crystal & case & theory & highest occupied orbital energy (1 Å apart) [eV] & highest occupied orbital energy (1.1 Å apart) [eV] & highest occupied orbital energy (1.2 Å apart) [eV] & highest occupied orbital energy (1.3 Å apart) [eV] & highest occupied orbital energy (1.4 Å apart) [eV] & highest occupied orbital energy (1.5 Å apart) [eV] \\
\hline
neutral Os atom interacting with a neutral Tl atom in vacuum & lowest-lying electronic state obtained & scalar-relativistic r²SCAN & -5.83 & -5.46 & -5.50 & -5.06 & -4.95 & -4.73 \\